- β-trisilicon tetranitride, Fe(i), μ_tot(q = 0) = 2 μB, μ_tot(q = -1) = 3 μB, q = 0 in a metastable atomic configuration: DD-r2SCAN + one-dimensional multiphonon theory with HSE06 coupling (remark: a lower electronic state was found; from an extrapolated curve; other routes probably dominate; depends on where the coupling is taken; such values missed their lab check badly, and real capture can be far faster) hole-capture cross section of the -1 charge state at 300 K, direct multiphonon process 1.6e-22 cm²
- 4H-SiC in P63mc, interstitial Rh, net spin 1 μB at charge +2 and 2 μB at charge +1: HSE06 + one-dimensional multiphonon theory (remark: the spin is unsure; the carrier changes its orbital on the way; from an extrapolated curve; such values missed their lab check badly, and real capture can be far faster) hole-capture cross section of the +1 charge state at 300 K, direct multiphonon process 8.8e-20 cm², hole-capture cross section of the +1 charge state at 150 K, direct multiphonon process 8e-21 cm², hole-capture cross section of the +1 charge state at 450 K, direct multiphonon process 3.8e-19 cm², nonradiative hole capture coefficient at 300 K, direct multiphonon emission, for a centre initially in charge state +1 8e-13 cm³/s, local Arrhenius activation energy of the cross-section for capturing a hole at charge +1, near 300 K 0.09 eV
- gallium mononitride, Ag(Ga), total magnetic moment 3 μB for q = +1 and 2 μB for q = 0: DD-r2SCAN + one-dimensional multiphonon theory with HSE06 coupling (remark: such values missed their lab check badly, and real capture can be far faster) hole-capture cross section of the 0 charge state at 300 K, direct multiphonon process 1.6e-16 cm²
- alpha-quartz silicon(IV) oxide in P3221, No. 154, S(O)–V(O) complex, μ_tot(q = -1) = 1 μB, μ_tot(q = -2) = 0 μB, q = -2 in a metastable atomic configuration: DD-r2SCAN + one-dimensional multiphonon theory with HSE06 coupling (remark: the same atoms are lower as another defect; the repulsion is overstated; such values missed their lab check badly, and real capture can be far faster) direct MPE electron capture cross section at 300 K (initial charge -1) 8.3e-24 cm²
- monoclinic hafnium(IV) oxide, F(i), μ_tot(q = 0) = 1 μB, μ_tot(q = -1) = 0 μB, q = 0 in a metastable atomic configuration: r2SCAN + one-dimensional multiphonon theory with HSE06 coupling (remark: the host also self-traps holes; from an extrapolated curve; near or past the s-wave limit, so it only shows fast capture; such values missed their lab check badly, and real capture can be far faster) hole-capture cross section of the -1 charge state at 300 K, direct multiphonon process 7.3e-15 cm²
- indium gallium zinc oxide in P2/m, No. 10, Mn(Ga), ordered-cation model, N↑ − N↓ equivalent to 3 μB at q = +1 and 4 μB at q = 0: r2SCAN + one-dimensional multiphonon theory with HSE06 coupling (remark: from an extrapolated curve; other routes probably dominate; such values missed their lab check badly, and real capture can be far faster) hole-capture cross section of the 0 charge state at 300 K, direct multiphonon process 7.1e-18 cm²
- zinc blende gallium(III) phosphide, Tc substitutional on Ga, net spin moment: 1 μB for charge +1, 0 μB for charge 0: HISS + one-dimensional multiphonon theory with HSE06 coupling (remark: other routes probably dominate; such values missed their lab check badly, and real capture can be far faster) hole-capture cross section of the 0 charge state at 300 K, direct multiphonon process 2.4e-19 cm²
- elemental silicon, Fe(Si), total magnetic moment 4 μB for q = 0 and 5 μB for q = -1: HISS + one-dimensional multiphonon theory with HSE06 coupling (remark: the spin is unsure; from an extrapolated curve; other routes probably dominate; such values missed their lab check badly, and real capture can be far faster) hole-capture cross section of the -1 charge state at 300 K, direct multiphonon process 1.9e-18 cm²
- monoclinic ZrO2 in P21/c, S on O's site, on the O site with 3 Zr neighbours at a mean 2.09 Å, net spin 1 μB at charge +1 and 0 μB at charge 0: HISS + one-dimensional multiphonon theory with HSE06 coupling (remark: it has rearranged away from the named sites; one charge is never the lowest (negative U); from an extrapolated curve; other routes probably dominate; depends on where the coupling is taken; such values missed their lab check badly, and real capture can be far faster) direct MPE electron capture cross section at 300 K (initial charge +1) 3.5e-22 cm²
- hexagonal lanthanum sesquioxide, Zn(La), total magnetic moment 0 μB for q = -1 and 1 μB for q = -2: DD-r2SCAN + one-dimensional multiphonon theory with HSE06 coupling (remark: one charge is never the lowest (negative U); one vibration describes it poorly; from an extrapolated curve; other routes probably dominate; such values missed their lab check badly, and real capture can be far faster) direct MPE electron capture cross section at 300 K (initial charge -1) 2.3e-20 cm²
- cubic yttrium sesquioxide in Ia-3, No. 206, V(O), total magnetic moment 0 μB for q = 0 and 1 μB for q = -1: DD-r2SCAN + one-dimensional multiphonon theory with HSE06 coupling (remark: depends on where the coupling is taken; such values missed their lab check badly, and real capture can be far faster) direct MPE electron capture cross section at 300 K (initial charge 0) 2.8e-17 cm²
- alpha-Al2O3 in R-3c, vacancy of Al, net spin 1 μB at charge -2 and 0 μB at charge -3: HISS + one-dimensional multiphonon theory with HSE06 coupling (remark: the carrier changes its orbital on the way; from an extrapolated curve; near or past the s-wave limit, so it only shows fast capture; depends on where the coupling is taken; such values missed their lab check badly, and real capture can be far faster) hole-capture cross section of the -3 charge state at 300 K, direct multiphonon process 8.9e-14 cm²
- sinoite (disilicon dinitride oxide), V(O), total magnetic moment 1 μB for q = +1 and 0 μB for q = 0: HISS + one-dimensional multiphonon theory with HSE06 coupling (remark: one charge is never the lowest (negative U); such values missed their lab check badly, and real capture can be far faster) hole-capture cross section of the 0 charge state at 300 K, direct multiphonon process 1.5e-14 cm²
- monoclinic gallium sesquioxide, N(O), 3-fold Ga-coordinated O site, mean distance 1.91 Å, total magnetic moment 1 μB for q = +4 and 0 μB for q = +3: HISS + one-dimensional multiphonon theory with HSE06 coupling (remark: it has rearranged away from the named sites; the same atoms are lower as another defect; one charge is never the lowest (negative U); the spin is unsure; other routes probably dominate; depends on where the coupling is taken; such values missed their lab check badly, and real capture can be far faster) direct MPE electron capture cross section at 300 K (initial charge +4) 1.1e-22 cm²
- bixbyite diindium trioxide, V(In), In site with 6 O ligands, mean bond length 2.18 Å, net spin moment 1 μB when the charge is -2 and 0 μB when it is -3, metastable geometry at charge -2: DD-r2SCAN + one-dimensional multiphonon theory with HSE06 coupling (remark: one charge is never the lowest (negative U); the host also self-traps holes; from an extrapolated curve; other routes probably dominate; such values missed their lab check badly, and real capture can be far faster) hole-capture cross section of the -3 charge state at 300 K, direct multiphonon process 1.4e-17 cm²